Simulation summary

[HSE06+SOC] Ti2Pb3O7 (space group I4/mmm), holes: highest power factor over relaxation time (300 K) = 12 ×10¹⁰ W/(m K² s), highest power factor over relaxation time (600 K) = 23 ×10¹⁰ W/(m K² s), highest power factor over relaxation time (900 K) = 36 ×10¹⁰ W/(m K² s)
[HSE06+SOC] ZnBa2TeO6 (space group R-3m), holes: highest power factor over relaxation time (300 K) = 22 ×10¹⁰ W/(m K² s), highest power factor over relaxation time (600 K) = 27 ×10¹⁰ W/(m K² s), highest power factor over relaxation time (900 K) = 28 ×10¹⁰ W/(m K² s)
[r2SCAN+SOC] SnBaGeO5 (space group C2/c), electrons: highest power factor over relaxation time (300 K) = 2.4 ×10¹⁰ W/(m K² s), highest power factor over relaxation time (600 K) = 6.8 ×10¹⁰ W/(m K² s), highest power factor over relaxation time (900 K) = 12 ×10¹⁰ W/(m K² s)
[r2SCAN+SOC] Mg2CdTe3 (space group Cc), electrons: highest power factor over relaxation time (with a coefficient of at least 100 microvolt per K, 600 K) = 4.5 ×10¹⁰ W/(m K² s), highest power factor over relaxation time (with a coefficient of at least 100 microvolt per K, 900 K) = 9.2 ×10¹⁰ W/(m K² s)
[r2SCAN+SOC] TiHf2O6 (space group P42/mnm), holes: highest power factor over relaxation time (300 K) = 6.0 ×10¹⁰ W/(m K² s), highest power factor over relaxation time (600 K) = 16 ×10¹⁰ W/(m K² s), highest power factor over relaxation time (900 K) = 28 ×10¹⁰ W/(m K² s)
[r2SCAN+SOC] AlLiB14 (space group Imma), electrons: highest power factor over relaxation time (300 K) = 6.3 ×10¹⁰ W/(m K² s), highest power factor over relaxation time (600 K) = 17 ×10¹⁰ W/(m K² s), highest power factor over relaxation time (900 K) = 29 ×10¹⁰ W/(m K² s)
[HSE06+SOC] W3Sc2Ba6O18 (space group R-3m), holes: highest power factor over relaxation time (300 K) = 24 ×10¹⁰ W/(m K² s), highest power factor over relaxation time (600 K) = 36 ×10¹⁰ W/(m K² s), highest power factor over relaxation time (900 K) = 40 ×10¹⁰ W/(m K² s)
[DFT-HSE06] VTaO5 (space group P21/c), electrons: highest power factor over relaxation time (300 K) = 5.3 ×10¹⁰ W/(m K² s), highest power factor over relaxation time (600 K) = 12 ×10¹⁰ W/(m K² s), highest power factor over relaxation time (900 K) = 17 ×10¹⁰ W/(m K² s)
[HSE06+SOC] GaPtCuO4 (space group Imma), electrons: highest power factor over relaxation time (with a coefficient of at least 100 microvolt per K, 300 K) = 3.1 ×10¹⁰ W/(m K² s)
[HSE06+SOC] MgTa2N4 (space group Cmcm), holes: highest power factor over relaxation time (with a coefficient of at least 100 microvolt per K, 300 K) = 2.5 ×10¹⁰ W/(m K² s)
[HSE06+SOC] α-CrCdO4, holes: highest power factor over relaxation time (300 K) = 6.4 ×10¹⁰ W/(m K² s), highest power factor over relaxation time (600 K) = 21 ×10¹⁰ W/(m K² s), highest power factor over relaxation time (900 K) = 34 ×10¹⁰ W/(m K² s)
[HSE06+SOC] ZnAg2SiO4 (space group Pc), holes: highest power factor over relaxation time (300 K) = 15 ×10¹⁰ W/(m K² s), highest power factor over relaxation time (600 K) = 19 ×10¹⁰ W/(m K² s), highest power factor over relaxation time (900 K) = 19 ×10¹⁰ W/(m K² s)